r2SCAN+rVV10 predicts that hexagonal RhTi3Te5 [P6_3mc, hexagonal] has an enthalpy of formation of -0.69 eV atom⁻¹.
r2SCAN+rVV10 predicts that a trigonal molybdenum tetraboride(0001) slab [P-3m1, trigonal] has a specific surface energy of 3.61 J m-2.
r2SCAN+rVV10 predicts that monoclinic KInGe4Se9S [C2, monoclinic] has a density of 3.48 g/cm³, an energy relative to competing phases of 40 meV per atom and a cohesive energy E_c of 3.41 eV atom⁻¹.
r2SCAN predicts that LuScO3 [P63cm] has a V/N of 13.0 Å³ per atom.
HSE06+D3 predicts that orthorhombic cupric chloride [Pnnm, orthorhombic] (remark: the magnetic order is undecided) has a total magnetic moment per atom of 0.00 μ_B/atom.
r2SCAN gives monoclinic Cu7Zr16N16Se12 [Pm, monoclinic] a rigidity modulus of 62 GPa and a modulus of elasticity of 161 GPa.
HSE06 gives Sr2TaO4Cl [Pbcm] a computed VBM–CBM gap of 5.80 eV.
r2SCAN gives tetragonal Y5Ru3 [P4/mmm, tetragonal] a rigidity modulus of 33 GPa and a modulus of elasticity of 85 GPa.
r2SCAN predicts that the (102) surface of Li2CuVS4 [I-42m] has a specific surface energy of 0.33 J m-2.
r2SCAN gives orthorhombic Rb2LiTaO4 [C222_1, orthorhombic] a computed direct band gap of 4.52 eV.
r2SCAN predicts that tetragonal CoNi2PtSi8 [P4/mmm, tetragonal] has a density of 6.10 g/cm³, an energy relative to competing phases of 28 meV per atom, a cohesive energy E_c of 5.14 eV atom⁻¹ and a DOS at the Fermi level of 0.15 per eV per atom.
r2SCAN+rVV10 predicts that rhombohedral Bi7Te8Se2Cl2 [R-3m, rhombohedral] has a density of 7.14 g/cm³, an energy relative to competing phases of 33 meV per atom, a cohesive energy E_c of 2.82 eV atom⁻¹ and a DOS at the Fermi level of 0.26 per eV per atom.
G0W0@r2SCAN gives tetragonal gallium antimonate [I4_1md, tetragonal] a computed E_g (G0W0) of 3.50 eV.
r2SCAN gives an orthorhombic ScNi(0 1 0) slab [Cmcm, orthorhombic] (without spin polarization) a specific surface energy of 1.22 J m-2.
r2SCAN gives the (10-1) surface of LuTa2C3 [C2/m] an electron work function of 3.43 eV.
r2SCAN predicts that orthorhombic Co9Ge [Cmmm, orthorhombic] has a total magnetic moment per atom of 1.58 μ_B/atom.